Calculated properties

crystal, space group, method, result
monoclinic Pr3RuI3, P2_1/m, r2SCAN+rVV10, elastic constant C11 41.6 GPa; elastic constant C12 19.1 GPa; elastic constant C13 12.8 GPa; elastic constant C22 56.9 GPa; elastic constant C23 11.5 GPa; elastic constant C33 56.8 GPa
hexagonal Ca2MgIr3, P6_3/mmc, DFT (r2SCAN), fractional change in magnetic moment per fractional change in volume 6.22; bulk modulus −V(∂P/∂V) 123 GPa